DFT results

formula  case  method  remark  result
amorphous In-Ga-Zn oxide (In:Ga:Zn = 1:3:6)  In atom (bonded to 5 O and 1 H; to 5 O without the defect; 1.88 Å from the defect) at an O vacancy with one H 2.3 Å away (charge -1; as H on metal; the missing O was bonded to 1 Ga and 3 Zn; the metals nearest to the vacant site are Ga at 1.5 Å, Zn at 1.7 Å, Zn at 1.7 Å, Zn at 2.6 Å and In at 3.4 Å)  HSE06 on r²SCAN geometries  such values missed their lab check, which had only other elements; a learned potential made the glass; metals trap two of the electrons, and in HSE06 such forms are almost never as stable as charge +1  C_Q (e²qQ/h) of ¹¹⁵In -105 MHz
non-crystalline In-Zn oxide of metal composition In:Zn = 1:2  In atom (bonded to 5 O; 3.57 Å from the defect) at an O vacancy (charge +2; the missing O was bonded to 1 In and 3 Zn; nearest metals Zn at 2.3 Å, In at 2.4 Å, Zn at 2.8 Å, Zn at 2.9 Å and Zn at 3.0 Å)  r2SCAN meta-GGA  not checked against measurements; a learned potential made the glass; without the cell's charged background, about 0.2 eV higher per unit of positive charge; with the core hole its sign may differ  initial-state In 1s core-level shift (CLS) from the mean In binding energy in the defect-free film 0.10 eV; defect-induced initial-state shift in the In 1s binding energy of the same atom 0.15 eV
bare Ir(111) surface  N atom (bonded to 2 C and Hf; one of 2 alike) of intact adsorbed Hf(NEtMe)4, surface coverage 0.63 nm⁻²  r²SCAN ΔSCF on r²SCAN+rVV10 geometries  not checked against measurements  core-level N 1s binding-energy shift (relative to N bonded to 2 C and Hf in gaseous Hf(NEtMe)4, after adding the adsorbate-free surface's work function) 0.03 eV; initial-state part of the N 1s shift (relative to N bonded to 2 C and Hf in gaseous Hf(NEtMe)4, after adding the adsorbate-free surface's work function) 1.71 eV; final-state (screening) part of the N 1s shift (relative to N bonded to 2 C and Hf in gaseous Hf(NEtMe)4, after adding the adsorbate-free surface's work function) -1.68 eV
molybdenum (100) surface, bare before adsorption, with 1.3 × 10¹⁴ Br atoms/cm² adsorbed  in-plane supercell area: 0.79 nm2  r²SCAN+rVV10  a rebuilt layer, which a real surface needn't reach; from a provisional projection; r2SCAN+rVV10's magnetism here may be an artefact  average back-bond ICOHP to Mo before surface modification (bonds that stay intact, surface Mo that receives 1 added Br) -2.18 eV; ⟨ICOHP⟩ of intact Mo–Mo backbonds, after modification, surface Mo with 1 added Br -1.90 eV